First-principles data

Calculations on Fe_Ti (8-fold site) in Ti5Ge3 [P6_3/mcm] (1/20 substitution) with r2SCAN (remark: doubtful) yield a total spin moment per cell of 3.042 Bohr magnetons. Calculations on Mo substituting for Mg in zinc-blende MgSe [F-43m] (1 in 27) with r2SCAN yield an energy of substitution of 4.7 eV. Calculations on neutral V_Ag in Ca2AgZn2P3 [P6_3/mmc] (supercell size: 48 atoms, reference: pure elements) with r2SCAN yield a formation energy E_f of 0.0 eV. Calculations on the (010) surface of TiBi2 [Fddd] (10.1 Å film) with PBEsol yield a surface formation energy of 0.9 J/m². Calculations on the (100) surface plane of SrRhGa3 [I4mm] (13.0 Å thin film) with r2SCAN+SOC (remark: doubtful: the cell's symmetry or starting geometry may have kept it from a lower structure) yield an electron work function of 3.6 eV. Calculations on Sc3Cu2AgSe6 [P-31m] with MACE-MPA-0 (machine-learned potential) (remark: doubtful: the cell and its end members may not have kept one structure) yield an enthalpy of mixing ΔH_mix from the P-3m1 end members ScCuSe2 and ScAgSe2 of 15.02 meV/atom. Calculations on a neutral Rb-on-K antisite in RbK2H2F [I4/mmm] (30-atom cell) with mBJ yield a calculated max. energy gap near EF of 6.685 eV and a calculated energy of the lowest unoccupied state relative to the highest occupied state of 6.685 eV. With HISS, we obtain for Rb2LiVS4 [Fddd] a calculated bandgap of 3.1 eV. With PBEsol, we obtain for neutral Sc_Zn in Sc3ZnO [Pm-3m] (supercell size: 40 atoms, reference: pure elements) a formation energy E_f of 2.4 eV. Calculations on a (100) film of Ta4Cr (about 7 Å thick ({210} on the underlying cubic axes), with Hf for the outermost Ta) with r2SCAN yield a density of electronic states g(E) within roughly 0.2 eV on either side of the Fermi level of 1.232 states/eV per atom. Calculations on the (110) surface of HfTi2V2N5 [I4/mmm] (6.3 Å film) with HSE06 yield a density of electronic states g(E) within roughly 0.2 eV on either side of the Fermi level of 0.312 states/eV per atom. With PBEsol, we obtain for the (10-10) surface of SnGe3 [R-3] (9.0 Å film) a surface formation energy of 0.5 J/m². With HSE06, we obtain for the (100) surface plane of CaGa4 [I4/mmm] (13.0 Å thin film) an electron work function of 3.9 eV. With r2SCAN+D3(BJ), we obtain for a neutral Ga vacancy in In4Ga3Sb7 [R3] (28-atom cell) a calculated max. energy gap near EF of 0.279 eV and a calculated energy of the lowest unoccupied state relative to the highest occupied state of 0.000 eV. Calculations on RbAuS2 [P4/mbm] with HSE06 yield a calculated bandgap of 2.2 eV. Calculations on Co3PtNi2 [P3m1] with r2SCAN yield a net spin moment of 1.2 μB/atom.